DFT results

According to PET-OMAD-S (machine-learned potential), TiSSe (P63mc) (remark: doubtful: it includes the strain energy of another functional's geometry) has a ΔE relative to the P-6m2 ordered structure (0% unlike pairs) of -8.862 meV per atom. According to LDA, MoSeTe (P-6m2) (P-6m2 order with 7% unlike pairs) (remark: doubtful: it includes the strain energy of another functional's geometry) has a ΔE relative to the P-6m2 ordered structure (0% unlike pairs) of -1.558 meV per atom. At the rev-vdW-DF2 level, ordered Ge0.5Si0.5C (Amm2, #38) shows a ΔE relative to the P-6m2 ordered structure (0% unlike pairs) of -24.75 meV per atom. According to PBE+D3(BJ), WSSe (P-3m1, #164) has a ΔE relative to the P-6m2 ordered structure (0% unlike pairs) of -2.065 meV per atom.